Computed values

Within r2SCAN with HSE06 band edges, Li_Ca in B1 calcium sulfide (remark: further charges may be stable) is found to have a zero phonon line (electron capture at charge 0) of 2.95 eV, a relaxation energy (electron capture at charge 0) of 0.46 eV, a mean phonon energy (electron capture at charge 0) of 33 meV, a lower bound on the Huang Rhys factor (electron capture at charge 0) of 13.8, a classical barrier to nonradiative capture (electron capture at charge 0) of 3.34 eV and an emission peak if radiative (electron capture at charge 0) of 2.49 eV.
The (101) face of Ba₂GeSb₄S₁₀ (space group P4₂/mbc) (top layer S, then half a layer of Ba, half a layer of S, half a layer of Ba, SbS, Sb and SbS, from the bulk band edges) was studied in r2SCAN+rVV10, where its electron affinity equals 3.38 eV.
The P_Si–Hᵢ pair in zircon (ZrSiO₄) was studied in HSE06 hybrid DFT, where its metastable transition level above valence band (+2/+1) equals 5.53 eV, its metastable transition level below conduction band (+2/+1) equals 0.92 eV, its metastable transition level above valence band (+1/0) equals 3.01 eV, its metastable transition level below conduction band (+1/0) equals 3.44 eV, its metastable transition level above valence band (0/-1) equals 6.15 eV and its metastable transition level below conduction band (0/-1) equals 0.30 eV.
Within HSE06 hybrid DFT, Cd on In's site in zinc-blende InP (space group F-43m) is found to have a transition level above valence band (0/-1) of 0.04 eV and a transition level below conduction band (0/-1) of 1.37 eV. Experimentally, InP (F-43m) has a defect level above the valence band of 0.057 eV (for Cd, acceptor) and a defect level above the valence band of 56.3 meV (for Cd, acceptor, In site, free-to-bound luminescence).
The (10-4) face of KPrSiS₄ (space group P2₁) (top layer K (out of K₂Pr₂Si₂), then S, half a layer of K₂Pr₂Si₂, 2 S, S, S, S, 2 S, KPr₂Si₂ (out of K₂Pr₂Si₂) and 2 S) was studied in r2SCAN+rVV10 (remark: 4f levels left out), where its filled surface states above valence top equals 0.12 eV, its empty surface states below conduction bottom equals 0.19 eV and its tensile surface stress averaged over directions equals 0.0 N/m.
Within r2SCAN meta-GGA, a single copper impurity atom in Ce₃In (space group Pm-3m) (remark: it replaces Ce; with a chemical potential of -0.15 eV for the replaced atom) is found to have a heat of solution from its element of 0.76 eV.
Within r2SCAN with HSE06 band edges, V_Ag in Ag₂W₂O₇ (silver ditungstate) (space group P-1) (Wyckoff 2i, x = 0.22, y = 0.83, z = 0.54, at equilibrium with the decomposition phases) (remark: further charges may be stable) is found to have a formation energy with Fermi level in mid gap of 0.63 eV.
Within r2SCAN with HSE06 band edges, Mn on Ga's site in Ca5Ga6O14 (space group Cmc21) (site 8b at 0.14 0.15 0.74, in the growth that favours it most) is found to have a formation energy with Fermi level at valence band top (charge +4) of -2.32 eV, a formation energy with Fermi level at valence band top (charge +2) of -3.08 eV, a formation energy with Fermi level at valence band top (charge +1) of -1.49 eV, a formation energy with Fermi level at valence band top (charge -1) of 4.61 eV and a formation energy with Fermi level at valence band top (charge -2) of 10.07 eV.
Se_S in Tl₄SiS₄ (space group Cc) (4a site (0.35, 0.35, 0.63), most favorable growth conditions for the defect) was studied in r2SCAN+rVV10 with HSE06 band edges (remark: further charges may be stable), where its formation energy with Fermi level at valence band top (charge +2) equals -0.03 eV and its formation energy with Fermi level at valence band top (charge 0) equals -0.01 eV.
Within r2SCAN with HSE06 band edges, Eu_Hg in HgBeSe₂ (space group I-42d) (optimal growth conditions for forming the defect) is found to have a formation energy with Fermi level in mid gap of 1.15 eV.
Within r2SCAN meta-GGA, the (001) face of La₂CuAuAl₆ (space group P4mm) (top layer Au, then 2 Al) is found to have a work function of 4.61 eV.
As_P in InSiP₃ (space group Pnma) (4c site (0.13, 0.25, 0.1), most favorable growth conditions for this defect) was studied in r2SCAN with HSE06 band edges, where its formation energy with Fermi level at valence band top (charge 0) equals 0.18 eV.